Computed values

Within r²SCAN+rVV10, Y2Bi12O14(TeO3)4Te2S (space group Fmm2) is found to have a density of 8.05 g/cm^3, an energy relative to competing phases of 37 meV per atom and an energy of cohesion of 4.30 eV atom⁻¹.
The (110) surface of AgAl(AsO4)F (space group Pnna) was studied in r²SCAN+rVV10 (remark: may be polar), where its specific surface energy equals 1.0 J m-2.
Mn2Ni8Ga3Al2Si (space group R-3m) was studied in r²SCAN, where its rigidity modulus equals 53 GPa and its E equals 145 GPa.
Co2Pt (space group Immm) (double counting: fixed, bands: r2scan, kelvin: 600) was studied in r²SCAN+DMFT at 600 K with a fixed double counting, where its sensitivity of the electrical resistivity to a factor-of-ten decrease in the assumed scattering rate equals 35 % and its paramagnetic DMFT electronic thermal conductivity at 600 K equals 44.3 W/m·K.
Within r²SCAN, LiCaMgSbTe (space group P3m1, no. 156) is found to have a net spin moment of 0.0 μ_B/atom.
Within r²SCAN+rVV10, HfTa4WGa4 (space group P4/m, no. 83) is found to have a density of 13.84 g/cm^3, an energy relative to competing phases of 70 meV per atom, an energy of cohesion of 6.35 eV atom⁻¹ and a DOS at EF of 0.28 per eV per atom.
Within r²SCAN, for the best-conducting or the mean polarisation, Ba3LaSi4 (space group Pmm2, no. 25) (remark: above a zero of ε1 at 0.94 eV that is too damped to count) is found to have a lowest plasmon excitation energy (polarization-averaged or polarized along the best-conducting direction) of 11.32 eV.
Within Boltzmann equation in r²SCAN, CsIO3 (space group R3m) (temperature: 300) is found to have a r2SCAN direction-averaged lattice thermal conductivity κL at 300 K of 1.07 W/m·K, a lattice thermal conductivity along the least conductive direction at 300 K (BTE, r2SCAN) of 1.02 W/m·K, a ratio of largest to smallest principal lattice thermal conductivity at 300 K from the phonon Boltzmann equation at the r²SCAN level of 1.08, a mean relative phonon linewidth at 300 K (BTE, r2SCAN) of 5.80 % and a r2SCAN BTE coherent share of κ_lat at 300 K of 10.00 %.
Within Boltzmann equation in PET-MAD, on a structure that the potential relaxed and DFT didn't, CdBe4Te5 (space group R3m, no. 160) (temperature: 300) is found to have an average phonon thermal conductivity at 300 K from Boltzmann transport with an ML potential of 12.87 W/m·K, a lattice thermal conductivity (LTC) along the highest-LTC direction, MLFF-based BTE, 300 K of 16.42 W/m·K, a Boltzmann-transport lattice thermal conductivity κl along the poorest-conducting direction at 300 K from a machine-learned force field of 5.78 W/m·K, a κL,max/κL,min at 300 K (MLIP, BTE) of 2.84, an orientation-averaged phonon thermal conductivity at 300 K excluding phonon-isotope scattering (BTE with MLIP force constants) of 14.34 W/m·K and an average phonon linewidth-to-frequency ratio at 300 K from the Boltzmann transport equation with a machine-learned interatomic potential of 0.68 %.
Within r²SCAN, Ag2CdGeTe4 (space group Pc) is found to have a cell volume per atom of 32 Å³/atom.
Within HSE06+D3, orthorhombic Ga2Se3 is found to have a net spin moment of 0.0 μ_B/atom.
Within r²SCAN, AuHgIn (space group R-3m, no. 166) is found to have a theoretical bandgap energy of 0.0 eV.
Within Boltzmann equation in r²SCAN+U, with Sr's mass set to 137.3, Sr7Mn4O15 (space group P21/c, no. 14) (temperature: 300, mass of: Sr, mass: 137.3) is found to have a mean fractional linewidth ⟨Γ/ω⟩ at T = 300 K from the phonon BTE (r2SCAN+U, one element assigned a different mass) of 3.01 %, a relative coherence contribution to the lattice thermal conductivity at 300 K (BTE, r2SCAN+U, mass of one element modified) of 34.45 %, a ratio of four-phonon to total scattering for heat-transporting modes at T = 300 K in an r2SCAN+U BTE calculation with the mass of one atomic species altered of 12.1 % and a phonon mean free path at 50% cumulative lattice thermal conductivity at 300 K (BTE, r2SCAN+U, one element's mass changed) of 17.8 nm.
Zr4RhN2 (space group I4/mmm, no. 139) was studied in r²SCAN, where its density equals 7.68 g/cm^3, its energy of cohesion equals 6.73 eV atom⁻¹ and its DOS at EF equals 0.56 per eV per atom.
Within r²SCAN+rVV10, the (221) surface of Ba3Bi2O (space group Pbam, no. 55) is found to have a specific surface energy of 0.6 J m-2.
Within Boltzmann equation in r²SCAN+U, Cu8ZnCoTa6O24 (space group R3, no. 146) (temperature: 300) (remark: without scattering by spins) is found to have a r2SCAN+U direction-averaged lattice thermal conductivity κL at 300 K of 2.95 W/m·K, a lattice thermal conductivity along the least conductive direction at 300 K (BTE, r2SCAN+U) of 2.82 W/m·K and a ratio of κph along the most conductive direction to that along the least conductive (300 K, Boltzmann equation, r²SCAN+U) of 1.14.